Computed values

With PBEsol, we obtain for BeCdSe2 (Cm) (at 1 gigapascals) a calculated energy band gap of 1.52 eV.

Calculations on BrI2 (C2) (uniaxial strain ∥ [010]: +1%) with r²SCAN+D3(BJ) yield a calculated energy band gap of 1.38 eV.

With PET-MAD-S 1.6 (machine-learned potential), we obtain for MgZnGa4O8 (R3m) (remark: without LO-TO splitting) a highest phonon wavenumber at q = 0 (without LO–TO splitting) of 712 cm-1.

With AM05, we obtain for rock-salt ZnO (Fm-3m) (+0.75% biaxial strain in the (110) plane) a strain energy of 0.981 meV atom⁻¹ and a mean in-plane stress (negative in compression) of 2.158 GPa.

Calculations on Ag2I4Te (I4/m) with r²SCAN+D3(BJ)-ATM yield a volume per atom of 35.7 Å³/atom.

With PBEsol, we obtain for BaGaGe (P-6m2) a heat of formation of -0.58 eV/atom.

Calculations on zinc-blende InP (F-43m) (shear strain of +3.6% between the [110] and [001] directions) with Vashishta (force field) yield a strain energy of 3.779 meV atom⁻¹ and a shearing stress of 1.328 GPa.

With PBEsol, we obtain for CsCuI2 (P4/nmm) a lowest Γ-point phonon frequency excluding acoustic modes (imaginary reported as negative) of -27.59 cm-1.

Calculations on Ag2TlBiCl6 (R3) (+3% biaxial strain in the (0001) plane, other dimensions held) with vdW-DF3-opt1 yield a strain energy of 9.534 meV atom⁻¹ and a mean in-plane stress (negative in compression) of 1.805 GPa.

With r²SCAN, we obtain for FeGaMn2 (F-43m) ((001) plane strained biaxially by -2%) (remark: without LO-TO splitting) a highest phonon wavenumber at q = 0 (without LO–TO splitting) of 288 cm-1.

Calculations on Ba2SnBiO6 (Fm-3m) with HSE06 yield a density of states within about 0.2 eV of the Fermi energy of 0.096 states/eV per atom.

With PBEsol, we obtain for CaScSeTe (R3m) a lowest Γ-point phonon frequency excluding acoustic modes (imaginary reported as negative) of 123.5 cm-1, a 300 K lattice-scattering resistivity in the basal plane of 33.89 micro-ohm cm, a c-axis resistivity due to electron-phonon scattering at room temperature of 55.95 micro-ohm cm, an electron-phonon coupling constant λ of 0.372 and a mean free path of electrons at room temperature of 5.118 nm.

Calculations on CaCu2Mg2 (I4/mmm) with MACE-MPA-0 (machine-learned potential) yield a c44 of 21.20 GPa, a Poisson's ratio ν_H in the Hill approximation of 0.331, a longitudinal wave velocity of the polycrystalline aggregate of 4.342 km s⁻¹, a transverse wave speed c_T in a polycrystalline solid of 2.181 km s⁻¹ and a θ_D^el of 264.1 K.

Calculations on IrCoCuAl (F-43m) with SOGGA11 yield a heat of formation of -0.29 eV/atom.

With r²SCAN+SOC, we obtain for In2AlGaN3As (Pm) a calculated energy band gap of 0.00 eV.

Calculations on GaV (Cmcm) with r²SCAN+SOC yield a volume per atom of 13.9 Å³/atom.